DFT results

Formula, Space group, measured, Theory, Remark, Result
Ba2CaCu2Si2, R-3m, -, r2SCAN+rVV10, the magnetic order is undecided, highest magnetic moment on any atom 0.05 μB; magnetization 0.05 T; absolute spin polarisation at the Fermi level 26 %
Au₃MgNiPt₅, C2/m, -, r²SCAN, -, highest magnetic moment on any atom 1.16 μB; magnetization 0.00 T; absolute spin polarisation at the Fermi level 0.00 %; energy advantage of parallel spin alignment over the best alternative arrangement -5 meV per magnetic atom
Fe3Co2Al3, R3m, -, r²SCAN, -, highest magnetic moment on any atom 2.89 μB; magnetization 0.00 T; absolute spin polarisation at the Fermi level 0.00 %; energy advantage of parallel spin alignment over the best alternative arrangement -27 meV per magnetic atom
Ag₈Cd₃InCmSn₃Te₁₂S₄, Pm, -, r2SCAN+rVV10, the magnetic order is undecided, highest magnetic moment on any atom 6.66 μB; magnetization 0.08 T; energy advantage of parallel spin alignment over the best alternative arrangement -1 meV per magnetic atom
NiPtV, Cmcm, -, r²SCAN, -, highest magnetic moment on any atom 1.00 μB; magnetization 0.41 T; absolute spin polarisation at the Fermi level 41 %; energy advantage of parallel spin alignment over the best alternative arrangement 11 meV per magnetic atom
AlCr₂LiO₈V₂, Imm2, -, r2SCAN+U, -, highest magnetic moment on any atom 2.35 μB; magnetization 0.17 T; energy advantage of parallel spin alignment over the best alternative arrangement -60 meV per magnetic atom
B₃NV₄, Cmcm, -, r²SCAN, -, highest magnetic moment on any atom 0.66 μB; magnetization 0.00 T; absolute spin polarisation at the Fermi level 0.00 %; energy advantage of parallel spin alignment over the best alternative arrangement -13 meV per magnetic atom
MnN₃Ti₂, P-3m1, -, r²SCAN, -, highest magnetic moment on any atom 3.46 μB; magnetization 0.00 T; absolute spin polarisation at the Fermi level 0.00 %; energy advantage of parallel spin alignment over the best alternative arrangement -55 meV per magnetic atom
NiCoTaTe2, Pnma, -, r2SCAN+rVV10, -, highest magnetic moment on any atom 1.01 μB; magnetization 0.00 T; absolute spin polarisation at the Fermi level 0.00 %; energy advantage of parallel spin alignment over the best alternative arrangement -42 meV per magnetic atom
Al₃CoNb₂, R-3m, -, r²SCAN, -, highest magnetic moment on any atom 1.19 μB; magnetization 0.00 T; absolute spin polarisation at the Fermi level 0.00 %; energy advantage of parallel spin alignment over the best alternative arrangement -32 meV per magnetic atom
Co₁₅Ni₃Pb, P-3, -, r²SCAN, the magnetic order is undecided, highest magnetic moment on any atom 1.99 μB; magnetization 1.49 T; absolute spin polarisation at the Fermi level 64 %; energy advantage of parallel spin alignment over the best alternative arrangement 0.0 meV per magnetic atom
Mo₃Nb₃Te₈, R3, -, r2SCAN+rVV10, -, highest magnetic moment on any atom 0.19 μB; magnetization 0.00 T; absolute spin polarisation at the Fermi level 0.00 %; energy advantage of parallel spin alignment over the best alternative arrangement -5 meV per magnetic atom
Cu₂Hg₂MnTi₂, I4/mmm, -, r²SCAN, -, highest magnetic moment on any atom 0.36 μB; magnetization 0.00 T; absolute spin polarisation at the Fermi level 0.00 %
CoAl2O4, Fd-3m, "ordered moment = 1.9 μB (spinel, for Co, collinear, along [001])", r2SCAN+U, -, highest magnetic moment on any atom 2.50 μB; magnetization 0.00 T; energy advantage of parallel spin alignment over the best alternative arrangement -10.5 meV per magnetic atom
Ti4Fe9Ga3, Pm-3m, -, r²SCAN, -, highest magnetic moment on any atom 2.80 μB; magnetization 0.94 T; absolute spin polarisation at the Fermi level 21 %; energy advantage of parallel spin alignment over the best alternative arrangement 17 meV per magnetic atom
NiO₆V₂, Pbam, -, r2SCAN+U, the magnetic order is undecided, highest magnetic moment on any atom 1.68 μB; magnetization 0.21 T; energy advantage of parallel spin alignment over the best alternative arrangement 0.0 meV per magnetic atom
La7BiNi8O16(O2)8, P1, -, r2SCAN+U, -, highest magnetic moment on any atom 0.93 μB; magnetization 0.00 T; energy advantage of parallel spin alignment over the best alternative arrangement -5 meV per magnetic atom
Ba₄Ga₁₁Ni₂₁, Pmm2, -, r²SCAN, the magnetic order is undecided, highest magnetic moment on any atom 0.73 μB; magnetization 0.04 T; absolute spin polarisation at the Fermi level 12 %; energy advantage of parallel spin alignment over the best alternative arrangement -2 meV per magnetic atom
Al₂B₉Fe₉, Cmcm, -, r²SCAN, -, highest magnetic moment on any atom 2.01 μB; magnetization 1.06 T; absolute spin polarisation at the Fermi level 25 %; energy advantage of parallel spin alignment over the best alternative arrangement 11 meV per magnetic atom
Ta5Mo3AsSe15, Cm, -, r2SCAN+rVV10, -, highest magnetic moment on any atom 0.27 μB; magnetization 0.00 T; energy advantage of parallel spin alignment over the best alternative arrangement -14 meV per magnetic atom
GeMnY, P4/nmm, -, r²SCAN, -, highest magnetic moment on any atom 3.78 μB; magnetization 0.00 T; absolute spin polarisation at the Fermi level 0.00 %; energy advantage of parallel spin alignment over the best alternative arrangement -115 meV per magnetic atom
B₈F₃₂Mg₃Mn, P2/m, -, r2SCAN+rVV10, the magnetic order is undecided, highest magnetic moment on any atom 4.28 μB; magnetization 0.11 T; energy advantage of parallel spin alignment over the best alternative arrangement 0.0 meV per magnetic atom
AlO₃₂Ti₁₅, I-4m2, -, r2SCAN+U, the magnetic order is undecided, highest magnetic moment on any atom 0.16 μB; magnetization 0.02 T; energy advantage of parallel spin alignment over the best alternative arrangement 0.0 meV per magnetic atom
GdO₁₆WZr₆, I422, -, HSEsol, -, highest magnetic moment on any atom 6.88 μB; magnetization 0.00 T; energy advantage of parallel spin alignment over the best alternative arrangement -2 meV per magnetic atom